r²SCAN + spin-orbit coupling predicts that LaMgCo2Ge2 (P4mm) has a magnetocrystalline anisotropy constant of -0.069 MJ/m³ and a magnetic anisotropy energy (MAE) of -0.024 meV per magnetic atom. r²SCAN + spin-orbit coupling gives EuReH9 (P63/mmc) a magnetocrystalline anisotropy constant of -1.54 MJ/m³ and a magnetic anisotropy energy (MAE) of -0.93 meV per magnetic atom. r²SCAN + spin-orbit coupling gives Y2Co3Ge (P6_3/mmc, hexagonal) a magnetocrystalline anisotropy constant of -0.51 MJ/m³ and a magnetic anisotropy energy (MAE) of -0.10 meV per magnetic atom. r²SCAN + spin-orbit coupling gives CaMgMnF6 (P-31c, trigonal) a magnetocrystalline anisotropy constant of -0.12 MJ/m³ and a magnetic anisotropy energy (MAE) of -0.087 meV per magnetic atom. r²SCAN + spin-orbit coupling gives Sc5MnIr6 (Immm) a magnetocrystalline anisotropy constant of 0.17 MJ/m³, a magnetic anisotropy energy (MAE) of 0.21 meV per magnetic atom, a μ₀H_K of 1.6 T and a magnetic hardness parameter of 1.68. r²SCAN + spin-orbit coupling gives MgZr5Co6 (Immm, orthorhombic) a magnetocrystalline anisotropy constant of 0.014 MJ/m³ and a magnetic anisotropy energy (MAE) of 0.0028 meV per magnetic atom. r²SCAN + spin-orbit coupling gives TiMnNi2Pt2Al2 (P-4m2, tetragonal) a magnetocrystalline anisotropy constant of -3.53 MJ/m³ and a magnetic anisotropy energy (MAE) of -2.4 meV per magnetic atom. r²SCAN + spin-orbit coupling gives Zr4CoAl (P4/mcc) a magnetocrystalline anisotropy constant of -0.14 MJ/m³ and a magnetic anisotropy energy (MAE) of -0.10 meV per magnetic atom. r²SCAN + spin-orbit coupling predicts that Mn2PdAu2 (C2/m, monoclinic) has a magnetocrystalline anisotropy constant of 0.80 MJ/m³ and a magnetic anisotropy energy (MAE) of 0.20 meV per magnetic atom. r²SCAN + spin-orbit coupling gives Ti4WCo3 (P4/mmm, tetragonal) a magnetocrystalline anisotropy constant of -0.74 MJ/m³ and a magnetic anisotropy energy (MAE) of -0.17 meV per magnetic atom. r²SCAN + spin-orbit coupling predicts that Fe6AlB2 (Immm, orthorhombic) has a magnetocrystalline anisotropy constant of 0.37 MJ/m³, a magnetic anisotropy energy (MAE) of 0.036 meV per magnetic atom, a μ₀H_K of 0.52 T, a magnetic hardness parameter of 0.38 and a BH_max limit of 522 kJ/m³. r²SCAN + spin-orbit coupling predicts that Nb6MnRu (I4/mmm, tetragonal) has a magnetocrystalline anisotropy constant of 0.029 MJ/m³ and a magnetic anisotropy energy (MAE) of 0.024 meV per magnetic atom. r²SCAN + spin-orbit coupling predicts that MnPt6Cu (Fm-3m, cubic) has a magnetocrystalline anisotropy constant of -1.48 MJ/m³ and a magnetic anisotropy energy (MAE) of -1.1 meV per magnetic atom. r²SCAN + spin-orbit coupling predicts that Nb2Mn5AlB2 (P4/mbm, tetragonal) has a magnetocrystalline anisotropy constant of 1.43 MJ/m³, a magnetic anisotropy energy (MAE) of 0.26 meV per magnetic atom, a μ₀H_K of 4.9 T, a magnetic hardness parameter of 1.82 and a BH_max limit of 108 kJ/m³. r²SCAN + spin-orbit coupling predicts that Fe7P4 (P-6m2, hexagonal) has a magnetocrystalline anisotropy constant of -0.18 MJ/m³ and a magnetic anisotropy energy (MAE) of -0.020 meV per magnetic atom. r²SCAN + spin-orbit coupling gives MoNi3Rh3 (P6_3/m, hexagonal) a magnetocrystalline anisotropy constant of -0.31 MJ/m³ and a magnetic anisotropy energy (MAE) of -0.058 meV per magnetic atom.